Calculated properties

WVC2 in Pmm2, Cr substituting for V, 12.5% Cr | DFT (PBEsol) | density of states N(E) averaged over approximately EF ± 0.4 eV 0.566 states/eV per atom
cubic Li3Bi in Fm-3m, #225, S-for-Bi substitution, 1 in 8 | r²SCAN+D4 | calculated largest spacing between adjacent energy levels near the Fermi level 0.666 eV | calculated gap between the highest occupied and lowest unoccupied levels 0.000 eV [measured: undoped Li3Bi (Fm-3m): band gap 0.7 eV (thermal gap)]
AsSbSeTe2 in Imm2, #44 | DFT (PBE) (remark: doubtful: it includes the strain energy of another functional's geometry) | formation energy 0.1 eV per atom
InGa4P3As2 in Cm, (010) surface, 7.9 Å film | DFT-LDA (remark: doubtful: it includes the strain energy of another functional's geometry) | surface energy γ 0.8 J m-2
Ru2Ir in Immm, #71, (100) face, 5.4 Å film | r2SCAN meta-GGA | electron work function 4.8 eV
CoNiGeSi in Pmn21, #31, (010) face, 5.3 Å film | DFT (PBE) | surface energy γ 2.0 J m-2
AuZnGa in P31m, #157, In-for-Au substitution (next to 6 Ga and 3 Zn), 1 in 9 | r2SCAN meta-GGA | density of states N(E) averaged over approximately EF ± 0.4 eV 0.296 states/eV per atom
Hg2AsI in R3m, #160, neutral antisite Hg on the I sublattice, 28-atom cell | r2SCAN meta-GGA | density of states N(E) averaged over approximately EF ± 0.4 eV 0.203 states/eV per atom
LiAuI4 in P21/c, #14, free-standing 2D crystal, 2 layers | PBE+D3(BJ) | conduction band minimum below the vacuum level 5.3 eV
GeSiO4 in P21/c, #14, (001) face, 4.7 Å film | DFT (PBE) | conduction band minimum below the vacuum level 3.9 eV
NbWMo2S8 in Pmm2, #25, neutral native W interstitial, 24-atom cell | revTPSS | density of states N(E) averaged over approximately EF ± 0.4 eV 0.208 states/eV per atom
hexagonal close-packed Lu, (0001) face, 10.9 Å film | DFT (PBEsol) (remark: doubtful: it includes the strain energy of another functional's geometry) | surface energy γ 1.3 J m-2
CaCu5-type LaCu5 in P6/mmm, #191 | DFT (PBEsol) | cell parameter a 5.094 Å | cell parameter along the c axis 4.058 Å [measured: a = 5.186, c = 4.11 Å (D2d)]
WMoS4 in Cm, #8, free-standing 2D crystal, 2 layers | HSE06@PBE (remark: doubtful) | ionization energy 5.6 eV
AgCuIn4 in I422, #97, (100) face, 13.5 Å film | DFT (PBEsol) (remark: doubtful) | density of states N(E) averaged over approximately EF ± 0.2 eV 0.418 states/eV per atom
Ga2Ta3 in P4/mbm, #127, (100) face, 13.7 Å film | RPBE | electron work function 4.2 eV
NbZr3O8 in Pmm2, #25, neutral missing Zr atom (site 1 of 2), 24-atom cell, from the pure elements | r2SCAN meta-GGA | formation enthalpy 8.8 eV
TaTi3Si4 in Pmmm, #47, neutral H in an interstitial position, 32-atom cell | r2SCAN meta-GGA | density of states N(E) averaged over approximately EF ± 0.4 eV 0.506 states/eV per atom
InCr3O4Cl4 in Pmm2, sheet, 2 layers | r²SCANh | calculated band-gap energy 2.6 eV
NbMoS2Se2 in P3m1, #156, Cl-for-Se substitution (next to 3 Mo), 1 in 8 | PET-OMat-S (machine-learned potential) (remark: doubtful: it includes the strain energy of another functional's geometry) | substitutional energy 0.3 eV
CoAlO3 in R-3, #148 | AM05+U | calculated largest spacing between adjacent energy levels near the Fermi level 2.638 eV | calculated gap between the highest occupied and lowest unoccupied levels 2.638 eV
CoNiSi4 in P4/nmm, #129 | DFT (PBE) | density of states N(E) averaged over approximately EF ± 0.4 eV 0.194 states/eV per atom
InAlSb2 in P-4m2, neutral Al-on-Sb antisite, 32-atom cell, from the pure elements | PBEsol+D3(BJ) (remark: doubtful: it includes the strain energy of another functional's geometry) | formation enthalpy 2.3 eV
Sn3C2Ge in P3m1 | DFT (PBEsol) | cell volume per atom 20 Å³ per atom